formula & case & method & remark & result \\
\hline
SiClI3 adsorbed on Co/Si-terminated CoSi2(110) & - & r2SCAN+rVV10//rev-vdW-DF2 & the same calculation in rev-vdW-DF2 missed its lab check & E_ads (negative if bound) -1.24 eV; formation energy referenced to gas-phase HCl, SiH₄, HI and H₂ -4.10 eV \\
RhCl(PF₃)₂ on Rh(211) with 5.6 preadsorbed Cl atoms per nm² & slab cell with a surface area of 1.78 nm² & r2SCAN+rVV10//rev-vdW-DF2 & the same calculation in rev-vdW-DF2 missed its lab check on clean surfaces; a bond is so stretched that an adsorbate may be little more than its pieces; an adsorbed state may be short-lived; it may split as it lands; the slab's lower magnetic state isn't used & E_ads (negative if bound) -3.50 eV; change in adsorbate binding energy from the clean surface (positive = weakened, negative = strengthened) 1.31 eV \\
adsorbed Si₃H₈ on tetragonal WSi₂(112) (Si termination, 14.5 F/nm² preadsorbed) & slab cell with a surface area of 1.24 nm² & r2SCAN+rVV10//rev-vdW-DF2 & the same calculation in rev-vdW-DF2 missed its lab check on clean surfaces; the surface itself rearranges; the layer rearranges into a lower form than its reference; the layer has a lower arrangement that the search missed; may include a further rebuilding of the surface & E_ads (negative if bound) -0.41 eV; change in adsorbate binding energy from the clean surface (positive = weakened, negative = strengthened) 0.11 eV \\
MoCp2Cl2 adsorbed on Mo(110) precovered with 9.1 NH per nm² & slab cell with a surface area of 1.75 nm² & rev-vdW-DF2 & this method missed its lab check on clean surfaces; the layer rearranges into a higher form than its reference, and a lower one may exist; an adsorbed state may be short-lived; the layer has a lower arrangement that the search missed & E_ads (negative if bound) -1.55 eV \\
AlH3(N(CH3)3) adsorbed on Al-terminated Al3Ti(110) precovered with 3.6 CH3CH(CH3)O per nm² & 1.4 nm² cell & rev-vdW-DF2 & this method missed its lab check on clean surfaces; the layer rearranges into a higher form than its reference, and a lower one may exist & E_ads (negative if bound) -0.79 eV; change in adsorbate binding energy from the clean surface (positive = weakened, negative = strengthened) 0.67 eV \\
Cl on tetragonal MoSi₂(112), Si-terminated and precovered with 4.0 PF₃ fragments/nm² & slab cell with a surface area of 1.24 nm² & optB88-vdW//rev-vdW-DF2 & the same calculation in rev-vdW-DF2 missed its lab check on clean surfaces; the surface itself rearranges; the layer rearranges into a lower form than its reference; an adsorbed state may be short-lived; the layer has a lower arrangement that the search missed; the search may have missed a lower arrangement of the layer & E_ads (negative if bound) -3.91 eV \\
N2O adsorbed on Ir(111) precovered with 1.9 (Cp) per nm² & 1.61 nm² cell & rev-vdW-DF2 & this method missed its lab check on clean surfaces; the layer rearranges into a lower form than its reference & E_ads (negative if bound) -0.84 eV \\
NH₃ adsorbate on Si-terminated TaSi₂(101̄2) bearing 7.9 N atoms nm⁻² & slab cell with a surface area of 1.53 nm² & RPBE//rev-vdW-DF2 & the same calculation in rev-vdW-DF2 missed its lab check on clean surfaces; the surface itself rearranges; the search may have missed a lower arrangement of the layer; may include a further rebuilding of the surface & E_ads (negative if bound) -1.02 eV; change in adsorbate binding energy from the clean surface (positive = weakened, negative = strengthened) -0.57 eV \\
Al(CH3CH(CH2)CH3)3 adsorbed on Al/Ni-terminated NiAl(110) precovered with 2.4 Me-amd per nm² & 1.64 nm² cell, Me-amd: N,N'-dimethylacetamidinate & rev-vdW-DF2 & this method missed its lab check on clean surfaces; it may split as it lands & E_ads (negative if bound) -0.76 eV \\
AlCl₃ adsorbate on D0₂₃-type ZrAl₃(110), Al termination & - & optB88-vdW//rev-vdW-DF2 & the same calculation in rev-vdW-DF2 missed its lab check & E_ads (negative if bound) -2.20 eV; formation energy with Al(s), HCl(g) and H₂(g) as reference states -5.48 eV \\
GaEt3 adsorbed on fluorinated monoclinic ZrO2(-111), with 18.0 F per nm² & coverage 0.75 per nm², intact & ωB97M-V//r2SCAN+rVV10 & not checked against measurements; the surface is metastable, as it has a lower form & adsorption energy E_ads (negative = exothermic) -0.80 eV \\
InMe3 adsorbed on α-cristobalite SiO2(101) with 4.9 Cl per nm² & adsorbed without dissociation, 0.61/nm² & RPBE-D3//r2SCAN+rVV10 & not checked against measurements & adsorption energy E_ads (negative = exothermic) -0.44 eV \\
N₂O on Ru(0001) with 3.1 Me-amd nm⁻² preadsorbed & 1.59 nm² cell, Me-amd: N,N'-dimethylacetamidinate & r2SCAN+rVV10//rev-vdW-DF2 & the same calculation in rev-vdW-DF2 missed its lab check on clean surfaces & E_ads (negative if bound) -1.50 eV \\
Si₂Cl₆ adsorbate on the NiSi(111) slab with mixed Ni–Si termination and a pre-existing adlayer of 6.9 CO units per nm² & slab cell with a surface area of 1.16 nm² & optB88-vdW//rev-vdW-DF2 & the same calculation in rev-vdW-DF2 missed its lab check on clean surfaces; the surface itself rearranges & E_ads (negative if bound) -0.81 eV; change in adsorbate binding energy from the clean surface (positive = weakened, negative = strengthened) -0.10 eV \\
MoOCl₄* on Si-terminated Mo₃Si(110) precovered with 8.9 Si*/nm² & slab cell with a surface area of 1.35 nm² & r2SCAN+rVV10//rev-vdW-DF2 & the same calculation in rev-vdW-DF2 missed its lab check on clean surfaces; an adsorbed state may be short-lived; it may split as it lands & E_ads (negative if bound) -2.85 eV \\
RuCp2 adsorbed on bare zinc-blende ZnS(110) & adsorbed without dissociation, 0.82/nm² & HSE06-D3//r2SCAN+rVV10 & the same calculation in r2SCAN+rVV10 missed its lab check & adsorption energy E_ads (negative = exothermic) -0.81 eV \\
Ti(NMe2)4 adsorbed on bare rutile TiO2(110) & adsorbed without dissociation, 0.87/nm² & HSE06-D3//r2SCAN+rVV10 & not checked against measurements; partly dissociated, with a bond stretched by over 18%; depends on the slab's thickness; at best metastable, as a reacted form is lower in r2SCAN+rVV10 & adsorption energy E_ads (negative = exothermic) -1.62 eV \\
SiH₂Br₂* on Si-terminated Mo₅Si₃(110) & - & RPBE//rev-vdW-DF2 & the same calculation in rev-vdW-DF2 missed its lab check & E_ads (negative if bound) -0.48 eV; formation energy relative to HBr(g), SiH₄(g) and H₂(g) -1.86 eV \\
GaEt3 adsorbed on fluorinated β-Ga2O3(010), with 2.9 terminal F and 8.7 bridging F per nm² & coverage 0.73 per nm², intact & RPBE-D3//r2SCAN+rVV10 & not checked against measurements; the surface is metastable, as it has a lower form; at best metastable, as a reacted form is lower in r2SCAN+rVV10 & adsorption energy E_ads (negative = exothermic) -0.81 eV \\
NO on clean GaAs(110) & adsorbed without dissociation, 0.74/nm² & ωB97M-V//r2SCAN+rVV10 & the same calculation in r2SCAN+rVV10 missed its lab check & adsorption energy E_ads (negative = exothermic) -0.20 eV \\
Ta(NtBu)(NEt2)3 adsorbed on bare hexagonal La2O3(0001) & adsorbed without dissociation, 0.62/nm² & HSE06-D3//r2SCAN+rVV10 & not checked against measurements & adsorption energy E_ads (negative = exothermic) -2.50 eV \\
SiH2(NHtBu)2 adsorbed on fluorinated rutile SnO2(110), with 4.7 terminal F and 4.7 bridging F per nm² & adsorbed without dissociation, 0.58/nm² & r2SCAN+rVV10 & not checked against measurements; the gap nearly closes, so it's sensitive to the cell and method; depends on the slab's thickness; at best metastable, as a reacted form is lower in r2SCAN+rVV10 & adsorption energy E_ads (negative = exothermic) -1.40 eV \\
CF₂/Ge(111):H, with each top-layer Ge bonded to a single H & adsorbed without dissociation, 0.80/nm² & r2SCAN+rVV10 & not checked against measurements; at best metastable, as a reacted form is lower in r2SCAN+rVV10 & adsorption energy E_ads (negative = exothermic) -0.28 eV \\
CH₃ adsorbate on gamma-TiAl(110) (Al termination) precovered with F at 17.5 nm⁻² & slab cell with a surface area of 1.37 nm² & optB88-vdW//rev-vdW-DF2 & the same calculation in rev-vdW-DF2 missed its lab check on clean surfaces; the surface itself rearranges; the layer rearranges into a lower form than its reference; the layer has a lower arrangement that the search missed; the search may have missed a lower arrangement of the layer; may include a further rebuilding of the surface & E_ads (negative if bound) -2.67 eV; change in adsorbate binding energy from the clean surface (positive = weakened, negative = strengthened) -0.78 eV \\